Computed values

compound	symmetry	functional	result	measured
Ge	-	a calculation of effective masses (r²SCAN on HSE06's structure, without spin-orbit coupling)	electron effective mass for density of states calculations 0.05 m_e; hole DOS mass 0.79 m_e; mean hole effective mass mh* 0.22 m_e; minimum energy separation to the next conduction band for states near the CBM 2.28 eV; lightest principal electron mass 0.06 m_e; maximum directional electron effective mass 0.06 m_e	hole mass = 0.3 m_e (298 K), electron mass = 0.082 m_e (light electrons (smaller of two masses))
ZrGeO4	I41/a	r²SCAN, without spin-orbit coupling, at 300 K	electron effective mass for density of states calculations 3.87 m_e; hole DOS mass 9.19 m_e	-